Calculated properties

With GGA-PBE, we obtain for δ-tantalum mononitride (space group Fm3̄m, no. 225) an energy of formation of -0.8 eV per atom. Experimentally, TaN (phase not stated) has a formation enthalpy of -58.2 kcal/mol (298 K).
Calculations on Ge2Si (space group C2/m) (at 2 GPa) with PET-OMat-S (machine-learned potential) yield a volume of 22 Å³ per atom.